Calculated properties

formula & space group & case & theory & remark & surface energy [J/m²] \\
\hline
(100)-oriented osmium ditelluride surface & Pnnm & 5.3-Å-thick slab & r2SCAN & - & 1.7 \\
BaYCuSe3 & P21/m & (010) surface, 8.2 Å film & vdW-DF-C09 & doubtful: it includes the strain energy of another functional's geometry & 0.9 \\
(0001)-oriented Au$_{6}$GeBi$_{2}$ surface & P$\bar{3}$m1 & 17.4-Å-thick slab & r2SCAN & doubtful: it includes the strain energy of another functional's geometry & 0.7 \\
(100)-oriented ZnLiKTe$_{2}$ surface & I$\bar{4}$m2 & 13.0-Å-thick slab & PBEsol & - & 0.4 \\